DFT results

orthorhombic Al3B5N8 (space group Imm2, No. 44) by rev-vdW-DF2 → electron effective mass 0.80 electron masses
cubic potassium lanthanum zirconium oxide KLaZr2O6 (space group Fm-3m, No. 225) by mBJ (remark: doubtful) → electron effective mass 9.03 electron masses
orthorhombic hafnium tin oxide HfSn3O8 (space group Pmm2, No. 25) by GGA-PBE → electron effective mass 0.22 electron masses
trigonal magnesium cadmium zinc sulfide MgCd2ZnS4 (space group P3m1, No. 156), uniaxial strain ε = -1% along [1-100] by mBJ → electron effective mass 0.30 electron masses